Computed values

formula, symmetry, case, theory, remark, result
(331)-oriented Mn₂VAl surface, "Fm3̄m, #225", -, r2SCAN, -, E_surf 2.15 J/m2
K₃BiSe₃, "P2₁3, #198", -, r²SCAN+rVV10, -, crystal density 4.12 g cm⁻³; energy relative to competing phases -43 meV per atom; energy of cohesion 3.04 eV per atom
La₅Si₄, "P4₁2₁2, #92", "face: (0 0 1), rich: Si", r2SCAN, -, surface energy of the most stable (001) termination in the Si-rich limit 0.86 J/m2
(112)-oriented ZrCuGe₂ surface, "P4/nmm, #129", -, RPBE, "on (112), C next to Cu, O to Cu and Zr", RPBE energy of CO₂ fragments coadsorbed on neighboring sites 0.04 eV
Y6TeO12, R-3, -, DD-r²SCANH with spin-orbit coupling, -, "smallest vertical gap relative to the band gap Eg, both from DD-r2SCANH 0.15 eV"
(0001)-oriented K₃GaV₂O₈ surface, "P3̄m1, #164", -, r²SCAN+rVV10, about 0.5 eV more on a face of like energy; the crystal distorts in a learned potential, electron affinity χ from a semilocal functional 2.49 eV; semilocal ionization energy 6.26 eV
TaW₃BeB₃, "Pmm2, #25", -, r2SCAN, -, computed band-gap energy 0.00 eV
(011̄2)-oriented Li₁₂Ag₆In surface, "R3̄, #148", -, r2SCAN, -, E_surf 0.70 J/m2
BaCa17Ga18Se18S27, P3m1, -, vdW-DF-cx, -, average volume per atom 24.2 A^3/atom
(041)-oriented Ca₃Zn₃Ga₂ surface, "Cmcm, #63", -, r2SCAN, -, E_surf 0.76 J/m2
Ni₂Cu₃Ga₈, "R3̄m, #166", -, r2SCAN, -, average volume per atom 14.5 A^3/atom
(001)-oriented WAl surface, "P4/nmm, #129", -, RPBE, "on (001), nearest to W", RPBE energy barrier for dissociative chemisorption of H₂(g) 1.17 eV; RPBE energy of the H₂ dissociation transition state relative to the gas-phase molecule and clean surface 1.17 eV